First-principles data

1. ordered CdS0.25Te0.5Se0.25 in No. 25: MACE-MPA-0 (machine-learned potential) formation energy from the elements -0.54 eV/atom
2. Mg3S2Se in No. 187: PET-MAD-S 1.6 (machine-learned potential) formation energy from the elements -1.53 eV/atom
3. double perovskite Ba2ScSbO6: MACE-MPA-0 (machine-learned potential) formation energy from the elements -2.82 eV/atom
4. Ag3Cu3Sn2 in No. 6: PW91 (remark: doubtful: it includes the strain energy of another functional's geometry) formation energy from the elements 0.08 eV/atom
5. TaPt2Si3 in No. 26: PET-OMat-S (machine-learned potential) formation energy from the elements -0.59 eV/atom
6. K2Hg3Si2S8 in No. 5: r2SCAN+D3(BJ) formation energy from the elements -0.85 eV/atom
7. CeY in R-3m: PET-OMat-S (machine-learned potential) formation energy from the elements 0.09 eV/atom
8. FePt2Ni9 in No. 123: PET-OMat-S (machine-learned potential) formation energy from the elements -0.07 eV/atom
9. LaVAs2Cl2 in No. 6: GGA-PBE (remark: doubtful: it includes the strain energy of another functional's geometry) formation energy from the elements -0.86 eV/atom
10. YSc4N5 in No. 71: MACE-MPA-0+D3(BJ) (machine-learned potential) formation energy from the elements -2.03 eV/atom
11. ordered MnSn0.5Si0.5 in No. 187: PET-OMat-S (machine-learned potential) formation energy from the elements -0.06 eV/atom
12. Zr2TiN3 in No. 11: PW91 (remark: doubtful: it includes the strain energy of another functional's geometry) formation energy from the elements -1.74 eV/atom
13. MoTaS3Se in P3m1: PBE+D3(BJ) formation energy from the elements -1.00 eV/atom
14. RhCuAl2 in No. 99: GGA-PBEsol formation energy from the elements -0.49 eV/atom
15. Mg2PdAl in No. 216: GGA-PBEsol formation energy from the elements -0.40 eV/atom
16. Zn3MoN4 in P21: WC formation energy from the elements -0.30 eV/atom
17. MgZn2O3 in No. 156: GGA-PBE formation energy from the elements -1.85 eV/atom
18. ordered Ba0.5Ca0.5TiO3 in No. 123: r2SCAN meta-GGA (remark: doubtful: it includes the strain energy of another functional's geometry) formation energy from the elements -3.41 eV/atom
19. ScZn2Te3H in No. 187: PET-MAD-S 1.6 (machine-learned potential) formation energy from the elements -0.55 eV/atom
20. Cd2ZnTe3 in No. 119: rev-vdW-DF2 formation energy from the elements -0.40 eV/atom
21. Gd2ZnSb2 in Ibam: PBE+U formation energy from the elements -0.70 eV/atom
22. TaNbCN in No. 174: vdW-DF2 (remark: doubtful: it includes the strain energy of another functional's geometry) formation energy from the elements -0.76 eV/atom
23. cobalt aluminide (CoAl) in No. 187: PET-OMat-S (machine-learned potential) formation energy from the elements -0.33 eV/atom; vs expt.: CoAl (Pm-3m): formation enthalpy -26.4 kcal/mol, or -0.572 eV/atom (298 K)
24. CuSnO2 in No. 99: MACE-MPA-0 (machine-learned potential) (remark: doubtful: it includes the strain energy of another functional's geometry) formation energy from the elements -0.95 eV/atom
25. MgZn4O5 in R3m: rSCAN (remark: doubtful: it includes the strain energy of another functional's geometry) formation energy from the elements -1.91 eV/atom
26. Ta4Ti2C3N3 in No. 189: GGA-PBE (remark: doubtful: it includes the strain energy of another functional's geometry) formation energy from the elements -0.83 eV/atom
27. TaNb4N5 in P-6m2: DFT-LDA (remark: doubtful: it includes the strain energy of another functional's geometry) formation energy from the elements -1.58 eV/atom
28. Nb2ReS6, 2D sheet: AM05 (remark: doubtful: it includes the strain energy of another functional's geometry) formation energy from the elements -0.95 eV/atom
29. niobium tetraiodide (NbI4) in No. 124: MACE-MPA-0 (machine-learned potential) (remark: doubtful: it relaxed to a cell whose proportions differ from the given one's by over 8%) formation energy from the elements -0.53 eV/atom; vs expt.: NbI4 (Cmc21): formation enthalpy -260 kJ/mol
30. Zr6TiTe2 in No. 189: MACE-MPA-0 (machine-learned potential) formation energy from the elements -0.45 eV/atom
31. Pb2ZrTiO6 in P4mm: BLYP (remark: doubtful: it relaxed to a cell whose proportions differ from the given one's by over 8%) formation energy from the elements -2.66 eV/atom
32. Mg6PdSb in No. 38: GGA-PBEsol formation energy from the elements -0.20 eV/atom